According to rev-vdW-DF2, Ge4STe3 (Pm, no. 6) has a formation energy from the elements of -0.1 eV per atom. At the r2SCAN+SOC level, Zr4Hf4C3N5 (Cm, no. 8) (remark: doubtful: it includes the strain energy of another functional's geometry) shows a formation energy from the elements of -1.7 eV per atom. According to SevenNet-0 (machine-learned potential), Pb2ZnCuO6 (R3, no. 146) has a formation energy from the elements of -0.9 eV per atom. According to PBE+U, Mo2FeMgO8 (C2/m, no. 12) has a formation energy from the elements of -2.2 eV per atom. At the LDA+SOC level, Pb7Sn5Si4 (P3m1, no. 156) (remark: doubtful: it includes the strain energy of another functional's geometry) shows a formation energy from the elements of 0.3 eV per atom. At the WC level, AgKO (F-43m, no. 216) shows a formation energy from the elements of -0.4 eV per atom. At the PBE+U level, K2NaGdCl6 (Fm-3m) shows a formation energy from the elements of -2.4 eV per atom. At the SevenNet-l3i5 (machine-learned potential) level, Mn3Si (Fm-3m, no. 225) shows a formation energy from the elements of -0.4 eV per atom. Experimentally, Mn3Si (Fm-3m) has a formation enthalpy of -137 kJ/mol, or -0.356 eV/atom (298 K). According to BLYP, PbSnBa2O6 (P4/mmm, no. 123) has a formation energy from the elements of -2.0 eV per atom. At the LAK level, AlInRu2Sc4 (Pmmm, no. 47) (remark: doubtful: it includes the strain energy of another functional's geometry) shows a formation energy from the elements of -0.6 eV per atom. At the PBE+D3(BJ) level, Hf2W2Se7Te (P3m1, no. 156) shows a formation energy from the elements of -0.7 eV per atom. At the r²SCAN level, Si2CGe (P-4m2) shows a formation energy from the elements of 0.3 eV per atom. At the GGA-PBE level, Al5P4As (R3m, no. 160) shows a formation energy from the elements of -0.6 eV per atom. At the PET-OMAD-S (machine-learned potential) level, D023-ZrGa3 (I4/mmm) shows a formation energy from the elements of -0.5 eV per atom. According to r²SCAN, Co3Ti3Ge2Si (P-6, no. 174) has a formation energy from the elements of -0.6 eV per atom. At the PW91 level, Zr3TiZnAl3 (Pm) (remark: doubtful: it includes the strain energy of another functional's geometry) shows a formation energy from the elements of -0.4 eV per atom.